Computed values

Within PW6B95-D3(BJ)//ωB97X-D3(BJ), the gas-phase silylation TiCpCl3 + Si2H6 → Ti(SiH3)CpCl2 + SiH3Cl (remark: not checked against measurements) is found to have a reaction enthalpy at 298 K of 46.7 kJ/mol. an isolated neutral Mg–Os atom pair (lowest-energy electronic solution found, vs. two non-interacting atoms) was studied in scalar-relativistic PBE0 (remark: not checked against measurements), where its interaction energy (0.25 Å apart) equals 8629.1 eV, its interaction energy (0.3 Å apart) equals 5490.9 eV, its interaction energy (0.35 Å apart) equals 3674.4 eV, its interaction energy (0.4 Å apart) equals 2559.7 eV, its interaction energy (0.45 Å apart) equals 1830.2 eV and its interaction energy (0.5 Å apart) equals 1326.8 eV. Within PBEsol, the (10-12) surface of Ru (P63/mmc) (unreconstructed, terrace ending in a close pair of planes, vicinal to (10-11), lowest-energy edge termination in PBEsol, whose least coordinated atom is Ru with 7 neighbours) (remark: not checked against measurements) is found to have a surface energy of 3.6 J/m². Within r²SCAN+rVV10, a shorted capacitor of tetragonal (P4mm) BaTiO3 (001) between RuO2-ended SrRuO3(001) electrodes (17 cation planes thick, ending in BaO, cubic perovskite SrRuO3 strained to fit the film, abrupt single-domain model, with Ca in place of all the outermost cations at its top interface, polarized toward the top interface, at the interface that the polarization points toward) (remark: not checked against measurements) is found to have an areal density of contacts from the film's Ca to the electrode's Ru of 25.4 per nm², a shortest length of contacts from the film's Ca to the electrode's Ru of 3.37 Å, a mean length of contacts from the film's Ca to the electrode's Ru of 3.37 Å, an areal density of contacts from the film's Ca to the electrode's Sr of 6.4 per nm², a shortest length of contacts from the film's Ca to the electrode's Sr of 3.83 Å and a mean length of contacts from the film's Ca to the electrode's Sr of 3.83 Å. An Os dopant on a Zr site (Os_Zr) in monoclinic zirconium dioxide (total magnetic moment 0 μB for q = -2 and 1 μB for q = -3, metastable configuration at q = -2) was studied in HISS (remark: a lower electronic state was found; one charge is never the lowest (negative U); one vibration describes it poorly; from an extrapolated curve; such barriers missed their lab check, and real ones can be far lower), where its Marcus capture barrier (electron capture at charge -2) equals 0.44 eV. Within RPBE//rev-vdW-DF2, H₂ adsorbed on Mo(110) with an Br precoverage of 6.2 nm⁻² (surface cell area 1.12 nm²) (remark: the same calculation in rev-vdW-DF2 missed its lab check on clean surfaces; it may split as it lands) is found to have a change in adsorption energy from the clean surface (positive if weaker) of 0.14 eV. An O atom (bonded to 2 In and 2 Ga; 3.21 Å from the defect) at an O vacancy holding two H (charge +2; as one H on metal and a hydroxyl; the missing O was bonded to 2 In, 1 Ga and 1 Zn; nearest metals Ga at 2.0 Å, In at 2.2 Å, Zn at 2.5 Å, In at 2.5 Å and Zn at 3.2 Å) in amorphous-phase InGaZnO₄ was studied in r²SCAN (remark: such values missed their lab check; a learned potential made the glass), where its quadrupole coupling C_Q of ¹⁷O equals 3.83 MHz and its field-gradient asymmetry η equals 0.48. Within r²SCAN+rVV10, isolated W atom on a suspended pristine 1T-PtSe₂ monolayer (at the site where it adsorbs) (remark: this method missed its lab check) is found to have a distance from the sheet's mid-plane of 0.70 Å. A Gd dopant on a W site (Gd_W) in 2H-tungsten disulphide (P6₃/mmc, no. 194) was studied in HSE06 (remark: a charge may not be stable; not checked against measurements), where its lowest stable charge equals -3 e. Within r²SCAN ΔSCF on r²SCAN+rVV10 geometries, a C atom (bonded to 2 O and C, and to Al of the surface) of intact adsorbed acetic acid on uncovered (111) face of aluminum (surface concentration Γ = 0.91 nm⁻²) (remark: not checked against measurements) is found to have a core-level C 1s binding-energy shift (relative to C bonded to 2 O and C in gaseous AcOH, after adding the adsorbate-free surface's work function) of -4.66 eV, an initial-state part of the C 1s shift (relative to C bonded to 2 O and C in gaseous AcOH, after adding the adsorbate-free surface's work function) of -0.79 eV and a final-state (screening) part of the C 1s shift (relative to C bonded to 2 O and C in gaseous AcOH, after adding the adsorbate-free surface's work function) of -3.87 eV. Within HSE06, wurtzite AlN with 4.17% Ca and 2.08% Ta on the cation sublattice (stress-free, Al₄₅Ca₂TaN₄₈ SQS supercell, one configuration) (remark: the same calculation in r2SCAN+rVV10 missed its lab check) is found to have an optical permittivity perpendicular to c of 4.26 and an optical permittivity along c of 4.46. Within r²SCAN, the coincidence interface of Ru(0001) with bcc Ta(110) (matched at 6:5 surface cells, rotated by 19.5°, Ta strained by 0.2% and -1.8%) (remark: an idealized interface) is found to have a lowest formation energy of an interfacial Ru vacancy (against bulk Ru) of 2.33 eV and a lowest formation energy of an interfacial Ru interstitial (against bulk Ru) of 2.74 eV. The reaction O-Hf(NEtMe)3* + H2 → O-HfH(NEtMe)2* + HNEtMe (co-reactant's ligand exchange; following O-H* + Hf(NEtMe)4 → O-Hf(NEtMe)3* + HNEtMe; the grafted Hf is bonded to one O and one OH of the surface) on α-cristobalite SiO₂(101) terminated by 4.9 non-geminal single silanol groups per nm² (1.63 nm² surface cell) was studied in HSE06-D3(BJ)//r²SCAN+rVV10 (remark: not checked against measurements), where its adsorption energy before reaction (negative if bound) equals -0.11 eV, its reaction energy (from the separated reactants to the separated products) equals 0.96 eV, its reaction energy (from the separated reactants to the separated products, at the best site found) equals 0.82 eV, its reaction energy (from the separated reactants to the adsorbed products, before desorption) equals 0.24 eV and its desorption energy of the gaseous product equals 0.71 eV. Within PBEsol + Boltzmann transport with a constant mean free path, LiPtGa2 (Fm-3m) (r2SCAN structure) (remark: the same calculation in r2SCAN missed its lab check) is found to have an ordinary weak-field Hall coefficient at 295 K (negative if electron-like) of 1.85 ×10⁻¹⁰ m³/C. Within PBEsol ΔSCF on r²SCAN+rVV10 geometries, a Si atom (in C4H12NSi; bonded to N and 2 C, and to N of the surface) of the adsorbed product of the step N-H* + SiMe2(NMe2)2 → N-SiMe2(NMe2)* + HNMe2 on Si₃N₄(0001) (β phase, NH₂: 6.0 nm⁻², NH: 6.0 nm⁻²) (surface concentration Γ = 0.67 nm⁻²) (remark: not checked against measurements; the product may have lower forms) is found to have a core-level Si 2p3/2 binding-energy shift (relative to Si bonded to 2 N and 2 C in gaseous SiMe2(NMe2)2) of -1.12 eV. The etch step (*GeH)(*Si)2SiF + HF(g) → (*Si)2SiF2 + *GeH2 (HF breaking the Si-Ge dimer bond) on H/Si₀.₅Ge₀.₅(100)-(2×1) at a coverage of one H on each dimer atom (scission of the 2.46 Å bond at the Si center initially coordinated by one F (1.62 Å), two Si (2.35, 2.36 Å) and one Ge (2.46 Å), 1.22 nm² cell) was studied in HSE06-D3(BJ)//r²SCAN+rVV10 (remark: r2SCAN+rVV10 missed its lab check on barriers; one random arrangement of the alloy), where its activation barrier (from the adsorbed state) equals 1.47 eV, its transition-state energy (relative to the separated reactants) equals 1.13 eV and its reverse barrier equals 2.47 eV.